Simulation summary

formula, system, functional, remark, result
clean (111) surface of platinum, "surface Pt atom (bonded to 9 Pt, and to Mo of the adsorbate; 0.1 Å above the adsorbate-free surface's top heavy atom) beside the adsorbed product of the step MoOCl4 → MoOCl3* + Cl*, adsorption density 0.94 nm⁻²", r2SCAN ΔSCF on r2SCAN+rVV10 geometries, "its lab check passed, but had no case like this; the program warned about the relaxation's electronic state; the product may have lower forms", "core-level Pt 4f7/2 binding energy (from the Fermi level, calibrated to one measured line) 71.46 eV; core-level Pt 4f7/2 binding-energy shift (relative to the substrate's own line) 0.40 eV; initial-state part of the Pt 4f7/2 shift (relative to the substrate's own line) 0.01 eV; final-state (screening) part of the Pt 4f7/2 shift (relative to the substrate's own line) 0.39 eV"
bare m-HfO2(-111) surface, "Pt atom (bonded to 8 C) of intact adsorbed Pt(MeCp)Me3, adsorption density 0.76 nm⁻²", PBEsol ΔSCF on r2SCAN+rVV10 geometries, "its lab check passed, but had no case like this; its calibration, in a metal, may not carry over; less sure for a transition metal in a compound", "core-level Pt 4f7/2 binding energy (from the vacuum level of the adsorbate-free surface, calibrated to one measured line) 78.71 eV"
clean NiSi(010) surface (indexed in Pnma with b as the shortest axis), "Pt atom (in C2H6Pt; bonded to 2 C, and to 2 Si and 2 Ni of the surface) of reacted Pt(MeCp)Me3 (split into C2H6Pt (on Ni and Si), C6H7 (on Ni and Si) and CH3 (on Si)), adsorption density 0.89 nm⁻²", PBEsol ΔSCF on r2SCAN+rVV10 geometries, "its lab check passed, but had no case like this; the thin slab distorts; the surface is metastable, as it has a lower form; its calibration, in a metal, may not carry over; other products may be lower; less sure for a transition metal in a compound", "core-level Pt 4f7/2 binding energy (from the Fermi level, calibrated to one measured line) 71.97 eV"